Calculated properties

La2RhAl4Ge2 [I4/mmm, #139] was studied in r2SCAN meta-GGA, where its N(E) within ~0.2 eV of EF equals 0.427 states/eV per atom.
B11 TiAu was studied in AM05, where its N(E) within ~0.2 eV of EF equals 0.534 states/eV per atom and its mean Fermi speed equals 4.180 10⁵ m/s.
Within GGA-PBEsol, TaC [P-62m, #189] ((10-10) in-plane biaxial strain of -2%) is found to have a N(E) within ~0.2 eV of EF of 0.659 states/eV per atom, an energy difference ΔE with respect to the unstrained lattice of 8.431 meV/atom and an average of the two in-plane principal stresses (tension taken as positive) of -5.595 GPa.
Within AM05, ZrPd5Ga [P4/mmm] (+2% uniaxial strain along [001], other dimensions held) is found to have a N(E) within ~0.2 eV of EF of 0.188 states/eV per atom.